Simulation summary

Calculations on tetragonal ordered Ga0.5Al0.5N in P4/mmm, No. 123 (+1% (100) biaxial strain) with PET-MAD-S 1.6 (machine-learned potential) yield a strain-induced change in total energy of 3.369 meV/atom and an average in-plane normal stress (+ tensile, − compressive) of 6.097 GPa.
With PBEsol, we obtain for RbZnAs in P63/mmc (on the lattice of KZnAs) a lowest zone-centre optic mode frequency (negative when imaginary) of 55.99 cm^-1.
With r²SCAN+D3(BJ), we obtain for orthorhombic AgHSe in Aem2, No. 39 (+3% (100) biaxial strain) (remark: without LO-TO splitting) an ω_max(Γ) of 2347 cm^-1.
With HISS, we obtain for tetragonal Rh2BaP2 in I4/mmm, No. 139 an average volume per atom of 19 Å³ per atom.
Calculations on tetragonal Ti2ZrW3N6 in P4/mmm, No. 123 (in the unit cell of Hf3ZrTi2N6) with HSE06 yield a calculated band gap E_g of 0.0 eV.
Calculations on monoclinic Ga4In2AuAgLa2 in C2, No. 5 (-0.8% (001) biaxial strain) with HSEsol+SOC yield a calculated band gap E_g of 0.0 eV.
With PBEsol, we obtain for tetragonal BiY2O2 in I4/mmm, No. 139 a formation energy from the elements of -2.8 eV/atom.
With r2SCAN, we obtain for In4Al4NAs7 in R3m a mass density of 4.814 g/cm³, an average nearest-neighbor distance of 2.409 Å, a unit cell dimension a of 4.072 Å, a cell parameter along the c axis of 79.69 Å and an average N-site bond length (4 nearest neighbors) of 2.275 Å.